DFT results

Q: What does HSE06 hybrid DFT give for trigonal BiPt₂Hf₂KSb₂ [P3m1]?
A: The theoretical energy band gap is 0.38 eV.

Task: estimate the strained cells' stresses (r2SCAN) result for tetragonal indium(II) oxide [I4/mmm].
Answer: longitudinal modulus used as AMSET input 133 GPa

Task: estimate the r2SCAN+rVV10 result for NaAlSbAs3 [Pnma] (temperature: 300).
Answer: lattice thermal conductivity κ_L in the c direction at 300 K from the phonon BTE with the r2SCAN functional 0.74 W/mK

Task: estimate the r2SCAN+rVV10 result for orthorhombic PbSr₂RaTe₄ [Cmmm].
Answer: atomic volume 38.8 Å³ per atom